Ge2Mg2Se3Te (Cm); B3LYP; E_onset (α = 10 μm⁻¹) 2.371 eV; reflectance at 589 nm 38.19 %; real refractive index (589 nm) 4.233; extinction coefficient at 589 nm 0.098; real refractive index (193 nm) 1.707; extinction coefficient at 193 nm 2.082
Cu₃AgHg₂Si₂Se₄Te₄ (C2); GGA-PBEsol; E_onset (α = 10 μm⁻¹) 1.174 eV; reflectance at 589 nm 34.91 %; real refractive index (589 nm) 3.087; extinction coefficient at 589 nm 1.505; real refractive index (193 nm) 1.646; extinction coefficient at 193 nm 2.123
Rb₂Al₂Se₃S (P1); TASK; E_onset (α = 10 μm⁻¹) 5.973 eV; reflectance at 589 nm 8.515 %; real refractive index (589 nm) 1.824; extinction coefficient at 589 nm 0.000; real refractive index (193 nm) 2.634; extinction coefficient at 193 nm 0.344
YGe₂TaO₈ (I4̄m2), S substituting for O (site 1 of 2), 3.12% S; TM; E_onset (α = 10 μm⁻¹) 4.029 eV; reflectance at 589 nm 14.89 %; real refractive index (589 nm) 2.257; extinction coefficient at 589 nm 0.000; real refractive index (193 nm) 2.315; extinction coefficient at 193 nm 0.998